Computed values

1. nonpolar orthorhombic Pbcn polymorph of Hf₀.₅Zr₀.₅O₂ at cation fractions of 6.25% Sc and 3.12% W, fully relaxed Zr₁₅Hf₁₄Sc₂WO₆₄ supercell, one special quasi-random structure: HSE06 on r2SCAN+rVV10 geometries (remark: not checked against measurements) energy relative to the polar Pca21 phase 5.3 meV per formula unit
2. tetragonal (P42/nmc) ZrO₂ co-doped with Al on 6.25% and Si on 3.12% of the cation sites, with compensating vacancies on 1.56% of the O sites, fully relaxed Zr₂₉Al₂SiO₆₃ supercell, one special quasi-random structure: DFT-LDA (remark: the same calculation in r2SCAN+rVV10 missed its lab check; the polar phase is strongly distorted) energy relative to the polar Pca21 phase -38.8 meV per formula unit
3. tetragonal polymorph of HfO₂ (P42/nmc) with 6.25% of its cation sites taken by Ba and 6.25% by W, fully relaxed Hf₂₈Ba₂W₂O₆₄ supercell, one special quasi-random structure: r2SCAN+rVV10 (remark: this method missed its lab check; the tetragonal cell is distorted, and is tetragonal only on average) energy relative to the polar Pca21 phase -5.5 meV per formula unit
4. aluminum and vanadium co-doped Hf₀.₅Zr₀.₅O₂, antipolar orthorhombic phase (Pbca), at 9.38% and 9.38% of cation sites, respectively, fully relaxed Hf₁₃Zr₁₃Al₃V₃O₆₄ supercell, one special quasi-random structure: GGA-PBEsol (remark: not checked against measurements) energy relative to the polar Pca21 phase 31.8 meV per formula unit
5. tetragonal (P42/nmc) ZrO2 with Ca on 6.25% of the cation sites and Ta on 12.5% of the cation sites, stress-free, one quasi-random Zr26Ta4Ca2O64 cell: DFT-LDA (remark: the same calculation in r2SCAN+rVV10 missed its lab check) energy relative to the polar Pca21 phase 7.5 meV per formula unit
6. (Sc, V) co-doped monoclinic ZrO₂ (P21/c) with 9.38% Sc and 9.38% V on the cation sites, fully relaxed Zr₂₆Sc₃V₃O₆₄ supercell, one special quasi-random structure: DFT-LDA (remark: not checked against measurements) energy relative to the polar Pca21 phase -30.0 meV per formula unit
7. Ho-doped m-Hf₀.₅Zr₀.₅O₂ (P21/c), 6.25 cat% Ho, with 1.56% compensating O vacancies, fully relaxed Hf₁₅Zr₁₅Ho₂O₆₃ supercell, one special quasi-random structure: r2SCAN meta-GGA (remark: not checked against measurements) energy relative to the polar Pca21 phase -46.5 meV per formula unit
8. non-polar orthorhombic (Pbcn) HfO2 with N on 3.12% of the anion sites and H on 3.12% of the anion sites, stress-free, Hf32O60N2H2 cell: r2SCAN meta-GGA (remark: not checked against measurements) energy relative to the polar Pca21 phase 51.7 meV per formula unit
9. antipolar orthorhombic (Pbca) HfO2 with Se on 1.56% of the anion sites, fully relaxed Hf₃₂O₆₃Se supercell: DFT-LDA (remark: not checked against measurements) energy relative to the polar Pca21 phase -20.3 meV per formula unit
10. (La, Mo) co-doped monoclinic ZrO₂ (P21/c) with 12.5% La and 6.25% Mo on the cation sites, fully relaxed Zr₂₆La₄Mo₂O₆₄ supercell, one special quasi-random structure: r2SCAN meta-GGA (remark: not checked against measurements; the monoclinic phase is strongly distorted) energy relative to the polar Pca21 phase -32.7 meV per formula unit
11. (Ba, Nb) co-doped monoclinic ZrO₂ (P21/c) with 6.25% Ba and 12.5% Nb on the cation sites, fully relaxed Zr₂₆Nb₄Ba₂O₆₄ supercell, one special quasi-random structure: GGA-PBEsol (remark: not checked against measurements) energy relative to the polar Pca21 phase -56.4 meV per formula unit
12. monoclinic (P21/c) Hf₀.₅Zr₀.₅O₂ with Ta on 12.5% of cation sites and N on 6.25% of anion sites, fully relaxed Hf₁₄Zr₁₄Ta₄O₆₀N₄ supercell, one special quasi-random structure: GGA-PBEsol (remark: not checked against measurements) energy relative to the polar Pca21 phase -68.6 meV per formula unit
13. tetragonal (P42/nmc) Hf0.5Zr0.5O2 with Mg on 6.25% of the cation sites and W on 6.25% of the cation sites, stress-free, one quasi-random Hf14Zr14Mg2W2O64 cell: DFT-LDA (remark: the same calculation in r2SCAN+rVV10 missed its lab check; the tetragonal cell is distorted, and is tetragonal only on average) energy relative to the polar Pca21 phase 27.1 meV per formula unit
14. non-polar orthorhombic (Pbcn) HfO2 with La on 6.25% of the cation sites and compensating vacancies on 1.56% of the O sites, with the dopants filling adjacent cation planes in turn, normal to the polar phase's b axis, fully relaxed Hf₃₀La₂O₆₃ supercell: GGA-PBEsol (remark: not checked against measurements) energy relative to the polar Pca21 phase 64.5 meV per formula unit
15. monoclinic (P21/c) ZrO₂ with La on 6.25% of cation sites and Cl on 3.12% of anion sites, fully relaxed Zr₃₀La₂O₆₂Cl₂ supercell, one special quasi-random structure: r2SCAN+rVV10 (remark: not checked against measurements) energy relative to the polar Pca21 phase -33.0 meV per formula unit
16. calcium and molybdenum co-doped ZrO₂, antipolar orthorhombic phase (Pbca), at 6.25% and 6.25% of cation sites, respectively, fully relaxed Zr₂₈Ca₂Mo₂O₆₄ supercell, one special quasi-random structure: GGA-PBEsol (remark: not checked against measurements) energy relative to the polar Pca21 phase -7.8 meV per formula unit